{"formula": "Sr4Te3", "sg": "R-3m", "xc": "GAM", "G_Hill [GPa]": 14.09, "Young's modulus (Voigt–Reuss–Hill average) [GPa]": 35.31, "elastic stiffness constant C11 [GPa]": 42.16, "elastic stiffness constant C12 [GPa]": 14.48, "elastic stiffness constant C13 [GPa]": 13.95, "elastic stiffness constant C33 [GPa]": 45.39}
{"formula": "Rb2MgCdF6", "sg": "Fm-3m", "xc": "PBEsol+D3", "G_Hill [GPa]": 33.78, "Young's modulus (Voigt–Reuss–Hill average) [GPa]": 87.03, "elastic stiffness constant C11 [GPa]": 126.5, "elastic stiffness constant C12 [GPa]": 39.45, "elastic stiffness constant C44 [GPa]": 28.50}
{"formula": "LiGaC4N4", "sg": "P-43m", "xc": "DFT-PBEsol", "G_Hill [GPa]": 3.20, "Young's modulus (Voigt–Reuss–Hill average) [GPa]": 9.20, "elastic stiffness constant C11 [GPa]": 27.58, "elastic stiffness constant C12 [GPa]": 24.13, "elastic stiffness constant C44 [GPa]": 4.83}
{"formula": "Ti3VRh4", "sg": "I4/mmm", "xc": "PET-OMat-S (machine-learned potential)", "G_Hill [GPa]": 56.63, "Young's modulus (Voigt–Reuss–Hill average) [GPa]": 154.3, "elastic stiffness constant C11 [GPa]": 281.0, "elastic stiffness constant C12 [GPa]": 111.7, "elastic stiffness constant C13 [GPa]": 158.6, "elastic stiffness constant C33 [GPa]": 261.3}
{"formula": "Ga7As3Bi4", "sg": "R3m", "xc": "PET-OMAD-S (machine-learned potential)", "G_Hill [GPa]": 21.22, "Young's modulus (Voigt–Reuss–Hill average) [GPa]": 55.33, "elastic stiffness constant C11 [GPa]": 76.66, "elastic stiffness constant C12 [GPa]": 31.94, "elastic stiffness constant C13 [GPa]": 29.26, "elastic stiffness constant C33 [GPa]": 89.29}
{"formula": "Cd7HgS6Se2", "sg": "P3m1", "xc": "Stillinger-Weber (force field)", "G_Hill [GPa]": 36.29, "Young's modulus (Voigt–Reuss–Hill average) [GPa]": 90.39, "elastic stiffness constant C11 [GPa]": 109.7, "elastic stiffness constant C12 [GPa]": 35.32, "elastic stiffness constant C13 [GPa]": 31.82, "elastic stiffness constant C33 [GPa]": 114.9}
{"formula": "BaIn2O4", "sg": "R-3m", "xc": "r2SCAN+D3(BJ)", "G_Hill [GPa]": 27.17, "Young's modulus (Voigt–Reuss–Hill average) [GPa]": 74.73, "elastic stiffness constant C11 [GPa]": 111.4, "elastic stiffness constant C12 [GPa]": 78.15, "elastic stiffness constant C13 [GPa]": 89.24, "elastic stiffness constant C33 [GPa]": 205.6}
{"formula": "Fe4CoMn3B4", "sg": "Amm2", "xc": "PET-OMat-S (machine-learned potential)", "G_Hill [GPa]": 122.4, "Young's modulus (Voigt–Reuss–Hill average) [GPa]": 284.9, "VRH Poisson's ratio": 0.164, "v_L (polycrystal) [km s⁻¹]": 6.325, "v_t (polycrystal) [km s⁻¹]": 4.011, "Debye characteristic temperature from elastic data [K]": 633.3}
{"formula": "MgLaZn2In", "sg": "C2", "xc": "MACE-MPA-0 (machine-learned potential)", "G_Hill [GPa]": 32.30, "Young's modulus (Voigt–Reuss–Hill average) [GPa]": 81.82, "highest zone-center phonon frequency of the computed cell [cm-1]": 241.3, "ΔE vs. I-4m2 order [meV atom⁻¹]": 16.79, "VRH Poisson's ratio": 0.267, "v_L (polycrystal) [km s⁻¹]": 4.146}
{"formula": "RaSnF6", "sg": "R-3", "xc": "PET-MAD-S 1.6+D3(BJ) (machine-learned potential)", "G_Hill [GPa]": 21.93, "Young's modulus (Voigt–Reuss–Hill average) [GPa]": 56.75, "elastic stiffness constant C11 [GPa]": 87.57, "elastic stiffness constant C12 [GPa]": 26.57, "elastic stiffness constant C13 [GPa]": 18.81, "elastic stiffness constant C33 [GPa]": 109.8}
{"formula": "PbSi4O9", "sg": "C2", "xc": "MACE-MPA-0 (machine-learned potential)", "G_Hill [GPa]": 72.68, "Young's modulus (Voigt–Reuss–Hill average) [GPa]": 185.3, "VRH Poisson's ratio": 0.275, "v_L (polycrystal) [km s⁻¹]": 6.987, "v_t (polycrystal) [km s⁻¹]": 3.894, "Debye characteristic temperature from elastic data [K]": 572.4}
{"formula": "ZnCd3Te4", "sg": "Pm-3m", "xc": "PET-OMat-S (machine-learned potential)", "G_Hill [GPa]": 21.86, "Young's modulus (Voigt–Reuss–Hill average) [GPa]": 56.54, "elastic stiffness constant C11 [GPa]": 84.70, "elastic stiffness constant C12 [GPa]": 25.99, "elastic stiffness constant C44 [GPa]": 17.92, "VRH Poisson's ratio": 0.293}
{"formula": "BaGa2PbO6", "sg": "R-3", "xc": "SevenNet-0 (machine-learned potential)", "G_Hill [GPa]": 34.68, "Young's modulus (Voigt–Reuss–Hill average) [GPa]": 91.99, "elastic stiffness constant C11 [GPa]": 176.5, "elastic stiffness constant C12 [GPa]": 84.77, "elastic stiffness constant C13 [GPa]": 43.01, "elastic stiffness constant C33 [GPa]": 125.3}
{"formula": "Ni2Cu2InSn", "sg": "P-6m2", "xc": "PET-OMat-S (machine-learned potential)", "G_Hill [GPa]": 22.61, "Young's modulus (Voigt–Reuss–Hill average) [GPa]": 63.85, "elastic stiffness constant C11 [GPa]": 166.9, "elastic stiffness constant C12 [GPa]": 146.6, "elastic stiffness constant C13 [GPa]": 60.18, "elastic stiffness constant C33 [GPa]": 223.7}
{"formula": "Ti3Mo5", "sg": "Cmmm", "xc": "MACE-MPA-0 (machine-learned potential)", "G_Hill [GPa]": 46.43, "Young's modulus (Voigt–Reuss–Hill average) [GPa]": 128.5, "VRH Poisson's ratio": 0.384, "v_L (polycrystal) [km s⁻¹]": 5.494, "v_t (polycrystal) [km s⁻¹]": 2.382, "Debye characteristic temperature from elastic data [K]": 319.2}
{"formula": "ZnAl2SiN4", "sg": "I-42m", "case": "on the lattice of ZnAl2GeN4", "xc": "DFT-PBEsol", "G_Hill [GPa]": 117.0, "Young's modulus (Voigt–Reuss–Hill average) [GPa]": 284.9, "elastic stiffness constant C11 [GPa]": 261.5, "elastic stiffness constant C12 [GPa]": 118.1, "elastic stiffness constant C13 [GPa]": 121.6}